Simulation summary

Calculations on the Ru–Ru solute pair (both atoms on Cu lattice sites) in Cu in Fm-3m (cell with 108 lattice sites, actual separation 3.64 Å, nominal site separation 3.57 Å, 4 mutual host neighbours) with RPBE on rescaled r2SCAN geometries (remark: the same calculation in r2SCAN missed its lab check on indium's pairs in Cu and Ag; the interaction reaches far, so further shells and periodic images may matter; may not be converged with the k-mesh) yield an E_b (positive if bound) of -0.020 eV.